First-principles data

Q: What does phonons at Γ and the response to a field (r2SCAN+U) give for Ca₃Cu₂(AsO₄)₄ (space group P1, triclinic)?
A: The zero-frequency dielectric constant ε(0) given to AMSET is 7.4 and the effective polar optical phonon energy is 44 meV.

Task: estimate the HSE06+D3 result for (C₅H₆N₅)₂Cl₂·H₂O (space group P2/c, monoclinic).
Answer: net spin moment 0.0 μB/atom

Task: estimate the r2SCAN with the coupling to phonons result for Er₃Cu₂Ga₃ (space group Cmcm, orthorhombic).
Answer: electronic specific heat coefficient γ calculated with r2SCAN 12.05 mJ/(mol K²)

Q: What does r²SCAN give for BaSrPb2O6 (space group Fm-3m)?
A: The formation enthalpy is -1.8 eV per atom.

Q: What does r²SCAN give for Ti4NbN4 (space group I4/m)?
A: The formation enthalpy is -1.7 eV per atom.

Q: What does r²SCAN give for Ir3Zn (space group Imm2)?
A: The net spin moment is 0.0 μB/atom.

Task: estimate the G0W0@r2SCAN result for hP16-WB₃ (space group P6₃/mmc, hexagonal) (start: r²SCAN).
Answer: excited-electron lifetime at 2 eV from one-shot GW 11.5 fs, G₀W₀ IMFP for 2 eV electrons 3.6 nm, hot-hole lifetime at 2 eV (G0W0) 20.7 fs, G0W0 hole inelastic mean free path at 2 eV 9.8 nm and G₀W₀ IMFP for 5 eV electrons 1.3 nm

Q: What does PBEsol, with HSE06's band energies give for Mg₂ZnP₂ (space group P3m1, trigonal)?
A: The p-type weighted mobility μ_p(m_d*/m_0)^(3/2) is 46 cm²/(V s) and the μ_h ⊥ c (tetragonal, trigonal or hexagonal) is 32 cm²/(V s).

Q: What does r2SCAN+rVV10 give for Sn₂Sb₂Te₄S (space group P3̄m1, trigonal)?
A: The net spin moment is 0.0 μB/atom.

Task: estimate the r²SCAN result for the (100) Li₂EuGeS₄ surface (space group I4̄2m, tetragonal).
Answer: E_surf 0.5 J/m^2

Q: What does r2SCAN+rVV10 give for Sc₄SbTe₄ (space group C2/m, monoclinic)?
A: The volume per atom is 28 Å³/atom.

Task: estimate the r²SCAN result for Mn₄Fe₂Ga₃ (space group I4/mmm, tetragonal).
Answer: net spin moment 0.5 μB/atom

Q: What does HSE give for Cs₂S₂O₆ (space group P6₃mc, hexagonal)?
A: The theoretical minimum vertical gap between the valence and conduction bands is 6.95 eV and the theoretical fundamental gap including spin–orbit effects is 6.95 eV.

Q: What does r2SCAN+U give for Zn3Cr3O8 (space group R-3m)?
A: The net spin moment is 0.6 μB/atom.

Q: What does the Bethe-Salpeter equation (on r2SCAN's bands) give for K₄MgI₆ (space group Im3̄m, cubic)?
A: The lowest singlet exciton binding energy from the Bethe–Salpeter equation is 0.672 eV, the oscillator strength f of the lowest-energy bright exciton, maximized over light polarization is 6.1 per nm³, the total oscillator strength f_tot of the first bright exciton is 6.05 per nm³, the energy of the first non-dark singlet exciton relative to the lowest singlet is 0.000 meV and the energy offset ΔE of the lowest optically bright exciton from the lowest singlet state is 0.000 meV.

Q: What does HSEsol give for CuV₂O₆ (space group P1̄, triclinic)?
A: The theoretical minimum vertical gap between the valence and conduction bands is 3.76 eV, the volumetric mass density is 3.86 g/cm³ and the energy relative to competing phases is -8 meV per atom.

Task: estimate the derived from AMSET without the carriers' screening of phonons (r2SCAN's bands fitted to HSE06's, with spin-orbit coupling), and from the phonons' Boltzmann equation (r2SCAN+rVV10) result for K₂HgSnSe₄ (space group I4̄2m, tetragonal).
Answer: peak n-type ZT at 900 K with the lattice thermal conductivity scaled from 300 K 1.547

Q: What does r²SCAN give for Ti3ZnN (space group Cmcm)?
A: The elastic shear modulus is 106 GPa and the E is 260 GPa.

Task: estimate the r²SCAN result for Mo3Pt2N (space group P4132).
Answer: intermediate-to-maximum principal plasma frequency ratio 1, fraction of incident solar radiation absorbed by a flat surface 34 %, visible light transmittance of a film 200 nm thick 0.00 %, negative of the ratio of the real to the imaginary part of the permittivity at 555 nm 0.07, optical reflectance for 555 nm light 65 % and polarization contrast in reflectance at 555 nm 0 points

Task: estimate the r²SCAN result for BiPtSe (space group P2₁3, cubic).
Answer: net spin moment 0.0 μB/atom

Task: estimate the Boltzmann equation in r2SCAN result for Gd₃MgO (space group Pm3̄m, cubic) (remark: without scattering by electrons or spins; metallic, and in good metals electrons carry most of the heat; the lattice part leaves out scattering by electrons, so may be too high).
Answer: max/min LTC anisotropy at 300 K (DFT-r2SCAN + BTE) 1.00, smallest principal value of the lattice thermal conductivity tensor at 300 K calculated with the r²SCAN functional 7.35 W/(m K) and average lattice thermal conductivity at 300 K from the Boltzmann transport equation with r2SCAN 7.35 W/(m K)

Q: What does strained cells' stresses (r2SCAN+rVV10) give for AcN (space group P63mc)?
A: The longitudinal modulus M passed to AMSET is 103 GPa.

Task: estimate the r²SCAN result for SrLaO₂Br (space group Cmcm, orthorhombic).
Answer: K_0 37 GPa

Q: What does r²SCAN give for Hf₂Pd₃Zn (space group P3̄m1, trigonal)?
A: The volumetric mass density is 12.14 g/cm³, the energy relative to competing phases is 80 meV per atom, the cohesive energy is 5.07 eV per atom and the DOS at E_F is 0.57 per eV per atom.